DD-RSH-CAM run on ZB AsIn, Bi substitutional on As (BiAs) (remark: this charge state isn't settled) finished: shortest Bi–In bond length, q = +1 = 2.81 Å, bismuth displacement from the lattice site in the +1 charge state = 0.02 Å